First-principles data

Calculations on a two-dimensional structure of TaMo<sub>3</sub>Se<sub>8</sub> with r2SCAN yield a density of states within about 0.2 eV of the Fermi energy of 0.357 states/eV per atom. With PBEsol, we obtain for CoPt<sub>3</sub>GeSi<sub>3</sub> (Pm, #6) (+1.5% uniaxial strain parallel to [100]) a density of states within about 0.2 eV of the Fermi energy of 0.300 states/eV per atom. With PBE, we obtain for Cd<sub>5</sub>ZnP<sub>2</sub>BiAs (Amm2, #38) (biaxially strained by +3% in the (001) plane) a density of states within about 0.2 eV of the Fermi energy of 0.117 states/eV per atom. Calculations on Hf<sub>2</sub>Ru<sub>2</sub>VN<sub>5</sub> (I4/mmm, #139) with PBEsol (remark: doubtful: the cells may be in different spin or electronic states, so their differences needn't come from the stated change) yield a density of states within about 0.2 eV of the Fermi energy of 0.601 states/eV per atom. Calculations on Sr<sub>2</sub>TiRuO<sub>6</sub> (P4/mmm, #123) (+3% uniaxial strain parallel to [100]) with PBEsol yield a density of states within about 0.2 eV of the Fermi energy of 0.362 states/eV per atom. Calculations on La<sub>2</sub>FeAlO<sub>6</sub> (P4/mmm, #123) (under 20 GPa pressure) with PBE yield a density of states within about 0.2 eV of the Fermi energy of 0.236 states/eV per atom and a spin polarization near the Fermi level of -58.80 %. With LDA, we obtain for Sr2MoCrO6 (P4/mmm) (remark: not the ground state) a density of states within about 0.2 eV of the Fermi energy of 0.410 states/eV per atom, a spin polarization near the Fermi level of 38.70 % and a largest atomic spin magnetic moment of 2.036 Bohr magnetons. Calculations on HoAgS<sub>2</sub> (I4<sub>1</sub>/amd, #141) with r2SCAN (remark: doubtful) yield a density of states within about 0.2 eV of the Fermi energy of 0.294 states/eV per atom and a spin polarization near the Fermi level of -71.96 %. Calculations on A15 Nb<sub>3</sub>Ge (biaxially strained by -1% in the (110) plane) with RPBE yield a density of states within about 0.2 eV of the Fermi energy of 1.302 states/eV per atom. With LDA, we obtain for YPdSn (F-43m) a density of states within about 0.2 eV of the Fermi energy of 1.204 states/eV per atom, a mean magnitude of the group velocity on the Fermi surface of 2.629 10⁵ m/s, a Voigt–Reuss–Hill shear modulus of 30.16 GPa, an E<sub>Hill</sub> of 82.20 GPa, an elastic stiffness constant C<sub>11</sub> of 157.4 GPa and an elastic stiffness constant C<sub>12</sub> of 71.27 GPa. Calculations on VNbO4 (Cmmm) with LDA yield a density of states within about 0.2 eV of the Fermi energy of 0.638 states/eV per atom, a spin polarization near the Fermi level of 81.51 % and a largest atomic spin magnetic moment of 1.486 Bohr magnetons. Calculations on Ge8SiC (Imm2) (+1.12% shear strain between [100] and [010]) with LDA yield a density of states within about 0.2 eV of the Fermi energy of 0.102 states/eV per atom. Calculations on Zr2TiN3 (P-3m1) (-1.5% biaxial strain in the (0001) plane) with PBE yield a density of states within about 0.2 eV of the Fermi energy of 0.338 states/eV per atom. With PBE, we obtain for Zr2InC (P63/mmc) (on the lattice of Ti2InC) a density of states within about 0.2 eV of the Fermi energy of 0.326 states/eV per atom. With PBEsol, we obtain for Cu<sub>3</sub>Se<sub>2</sub> (P4mm, #99) (at the lattice parameters of Cu<sub>3</sub>Te<sub>2</sub>) a density of states within about 0.2 eV of the Fermi energy of 0.613 states/eV per atom. Calculations on TaTiN (P4/nmm, #129) (biaxially strained by +0.5% in the (100) plane) with PBE yield a density of states within about 0.2 eV of the Fermi energy of 0.968 states/eV per atom. Calculations on HfZr (Pm-3m) (at 3 GPa) with rev-vdW-DF2 yield a density of states within about 0.2 eV of the Fermi energy of 1.666 states/eV per atom, a mean magnitude of the group velocity on the Fermi surface of 4.105 10⁵ m/s and an enthalpy difference with respect to the P-6m2 structure of 115.2 meV per atom. Calculations on ZrSi4C3Ge2 (R3m) (at 8 GPa) with PBE+SOC yield a density of states within about 0.2 eV of the Fermi energy of 0.238 states/eV per atom. With PBEsol, we obtain for SrTaTe<sub>3</sub> (P6<sub>3</sub>/mmc, #194) (at the lattice parameters of BaTaTe<sub>3</sub>) a density of states within about 0.2 eV of the Fermi energy of 0.440 states/eV per atom. With LDA, we obtain for WSiGe<sub>2</sub> (P-4m2, #115) a density of states within about 0.2 eV of the Fermi energy of 0.965 states/eV per atom and a mean magnitude of the group velocity on the Fermi surface of 3.168 10⁵ m/s. Calculations on HgBiO<sub>2</sub> (P6<sub>3</sub>/mmc, #194) with WC yield a density of states within about 0.2 eV of the Fermi energy of 0.583 states/eV per atom. Calculations on BiSbTe3 (R3m) (at 2 GPa) with r2SCAN (remark: doubtful: the k-mesh, or the interpolation on it, may be too coarse) yield a density of states within about 0.2 eV of the Fermi energy of 0.420 states/eV per atom. Calculations on C54 TiSi2 (Fddd) with r2SCAN yield a density of states within about 0.2 eV of the Fermi energy of 0.344 states/eV per atom. With LAK, we obtain for Sb2B3N5 (R3m) (+1% uniaxial strain along [0001]) a density of states within about 0.2 eV of the Fermi energy of 0.280 states/eV per atom. Calculations on IrCoGeSi (P2<sub>1</sub>, #4) (-2% uniaxial strain parallel to [001]) with PBEsol (remark: doubtful: the average over energy may be far from the value at the Fermi level itself, and can even change the other way) yield a density of states within about 0.2 eV of the Fermi energy of 0.307 states/eV per atom. Calculations on Ca2Ag3Ga3 (Pm) (+3% biaxial strain in the (010) plane) with PBE yield a density of states within about 0.2 eV of the Fermi energy of 0.495 states/eV per atom, a strain-induced change in total energy of 9.448 meV per atom and a mean in-plane normal stress in the tension-positive convention of 2.272 GPa. With PBE, we obtain for a sheet of TaS2 a density of states within about 0.2 eV of the Fermi energy of 0.757 states/eV per atom and an average in-plane Young's modulus of the sheet of 103.3 N/m. Calculations on TiCoIrAl (P4mm, #99) (at the lattice parameters of TiCoNiAl) with LAK yield a density of states within about 0.2 eV of the Fermi energy of 0.556 states/eV per atom and a mean magnitude of the group velocity on the Fermi surface of 2.701 10⁵ m/s. Calculations on ordered Sr<sub>0.5</sub>Ba<sub>0.5</sub>PbS<sub>3</sub> (I-42m, #121) with PBEsol (remark: doubtful) yield a density of states within about 0.2 eV of the Fermi energy of 0.053 states/eV per atom. With PBE, we obtain for kesterite-type Cu<sub>2</sub>NiSnSe<sub>4</sub> (+1.5% equibiaxial strain in (110), other strain components zero) a density of states within about 0.2 eV of the Fermi energy of 0.749 states/eV per atom. With PBE+D3, we obtain for CuGa2SnN4 (P-6m2) a density of states within about 0.2 eV of the Fermi energy of 0.204 states/eV per atom. With MS2, we obtain for HgZrNSb (P3m1, #156) (remark: doubtful) a density of states within about 0.2 eV of the Fermi energy of 0.166 states/eV per atom.